Simulation summary

According to ωB97M-V//ωB97X-D3(BJ), the breakup of free Fe(PF$_3$)$_3$⁺ into the PF$_3$⁺ fragment ion and its neutral partner Fe(PF$_3$)$_2$ (remark: not checked against measurements) has a D(0 K) of 6.05 eV.
At the ωB97M-V//ωB97X-D3(BJ) level, the gas-phase fragmentation [SnF$_4$(CO)]⁻ (weakly associated fragments) → [SnF$_4$]⁻ + CO (remark: not checked against measurements) shows a D(0 K) of 0.12 eV.
At the ωB97M-V//ωB97X-D3(BJ) level, the gas-phase dissociation AlMe(NMe2)2⁺ → Al(NMe2)2⁺ + CH3 (remark: not checked against measurements) shows a D(0 K) of 2.35 eV.
According to ωB97M-V//ωB97X-D3(BJ), the gas-phase fragmentation of BaBr⁺ to Br⁺ and neutral Ba (remark: not checked against measurements) has a D(0 K) of 10.67 eV.
According to ωB97M-V//ωB97X-D3(BJ), the gas-phase dissociation InMe2(SMe)⁻ → InMe2 + SMe⁻ (remark: not checked against measurements) has a D(0 K) of 1.88 eV.
At the ωB97M-V//ωB97X-D3(BJ) level, the gas-phase reaction GaOI⁻ → GaI + O⁻ (remark: not checked against measurements; unsure, as CCSD(T) disagrees) shows a D(0 K) of 3.53 eV.
At the ωB97M-V//ωB97X-D3(BJ) level, the gas-phase reaction SiFClI$_2$⁻ → SiClI$_2$ + F⁻ (remark: not checked against measurements) shows a D(0 K) of 4.44 eV.
According to ωB97M-V//ωB97X-D3(BJ), the gas-phase dissociation W(SiMe3)F5⁻ → WF5 + SiMe3⁻ (remark: not checked against measurements) has a D(0 K) of 3.77 eV.
At the ωB97M-V//ωB97X-D3(BJ) level, the gas-phase reaction MnO(OH)⁻ → Mn(OH) + O⁻ (remark: not checked against measurements) shows a D(0 K) of 4.63 eV.
At the ωB97M-V//ωB97X-D3(BJ) level, the gas-phase dissociation AlCl3(PH3)⁺ (in loosely held pieces) → AlCl3⁺ + PH3 (remark: not checked against measurements; DFT may falsely share the charge between the ion's pieces) shows a D(0 K) of 2.20 eV.
At the ωB97M-V//ωB97X-D3(BJ) level, the gas-phase dissociation NbF5(NH3)⁺ (in loosely held pieces) → NbF5 + NH3⁺ (remark: not checked against measurements) shows a D(0 K) of 0.73 eV.
At the ωB97M-V//ωB97X-D3(BJ) level, the reaction CFI⁺(g) → CF(g) + I⁺(g) (remark: not checked against measurements) shows a D(0 K) of 2.85 eV.
At the ωB97M-V//ωB97X-D3(BJ) level, the gas-phase dissociation GeH2MeCl⁺ → GeH2Me⁺ + Cl (remark: not checked against measurements) shows a D(0 K) of 1.29 eV.
At the ωB97M-V//ωB97X-D3(BJ) level, the reaction SiOCl$_2$⁺(g) → SiCl$_2$(g) + O⁺(g) (remark: not checked against measurements) shows a D(0 K) of 8.53 eV.
At the ωB97M-V//ωB97X-D3(BJ) level, the gas-phase dissociation MgCl(SH)⁺ → MgCl⁺ + SH (remark: not checked against measurements) shows a D(0 K) of 1.59 eV.
At the ωB97M-V//ωB97X-D3(BJ) level, the gas-phase dissociation TeCl(NH2)⁻ → TeCl + NH2⁻ (remark: not checked against measurements) shows a D(0 K) of 3.15 eV.